Calculated properties

formula; symmetry; case; functional; theoretical direct gap E_g,dir [eV]
Ge2Sc2Te5; P-3m1, No. 164; -1.2% (0001) biaxial strain; HSEsol; 1.170